HfSiO4 (space group I41/amd), at 12 GPa; PET-OMAD-S (machine-learned potential); second-order elastic constant C44 117.0 GPa; Poisson's ratio (Voigt–Reuss–Hill average) 0.319; longitudinal wave velocity of the polycrystalline aggregate 7.706 km/s; polycrystalline transverse sound velocity 3.974 km/s; θD from elastic constants 610.8 K
Sb2SrZn2 (space group No. 164), +1.5% equibiaxial strain in (0001); PBE (remark: doubtful); near-Fermi-level density of states (DOS, window half-width ≈ 0.2 eV) 0.057 states/eV per atom
rock-salt LaP (space group Fm-3m), at 6 GPa; PBEsol; second-order elastic constant C44 29.73 GPa; Poisson's ratio (Voigt–Reuss–Hill average) 0.286; longitudinal wave velocity of the polycrystalline aggregate 5.436 km/s; polycrystalline transverse sound velocity 2.975 km/s; θD from elastic constants 338.0 K
MoAg2 (space group Immm); r2SCAN; mass per unit volume 10.37 g/cm^3; average nearest-neighbor distance ⟨dNN⟩ 2.673 Å; length of lattice vector a 2.673 Å; unit-cell parameter b 4.353 Å; c-axis length 8.582 Å; mean distance between the silver site and the 12 closest atoms 2.875 Å